{"compound": "C14H10F2N2O2", "space_group": "P2_1/c", "method": "r²SCAN+rVV10", "formation energy per atom [eV atom⁻¹]": -0.3}
{"compound": "Ca7NbSi4O17F", "space_group": "Pc", "method": "r2SCAN meta-GGA", "formation energy per atom [eV atom⁻¹]": -3.3}
{"compound": "NiPtCu6", "space_group": "P4/mmm", "method": "r2SCAN meta-GGA", "formation energy per atom [eV atom⁻¹]": -0.1}
{"compound": "Ca2NiNbO6", "space_group": "P2_1/m", "method": "r²SCAN+U", "formation energy per atom [eV atom⁻¹]": -2.7}
{"compound": "CsCdMnCl5", "space_group": "C2/c", "method": "r²SCAN+U+rVV10", "formation energy per atom [eV atom⁻¹]": -1.7}
{"compound": "TiCo6Al", "space_group": "P4/mmm", "method": "r2SCAN meta-GGA", "formation energy per atom [eV atom⁻¹]": -0.2}
{"compound": "Mg3CuGa3Ge2", "space_group": "P-62m", "method": "r2SCAN meta-GGA", "formation energy per atom [eV atom⁻¹]": -0.1}
{"compound": "Sr2Pd5Sn3", "space_group": "Ibam", "method": "r2SCAN meta-GGA", "formation energy per atom [eV atom⁻¹]": -0.7}
{"compound": "ZrOF2 (zirconyl fluoride)", "space_group": "Pnna", "method": "r2SCAN meta-GGA", "formation energy per atom [eV atom⁻¹]": -3.8}
{"compound": "NpHI6", "space_group": "C2/m", "method": "r²SCAN+rVV10", "formation energy per atom [eV atom⁻¹]": -0.6}
{"compound": "Co4InSn6", "space_group": "I-42m", "method": "r2SCAN meta-GGA", "formation energy per atom [eV atom⁻¹]": 0.1}
{"compound": "Na2DyTmTe4", "space_group": "P2/m", "method": "r²SCAN+rVV10", "formation energy per atom [eV atom⁻¹]": -1.6}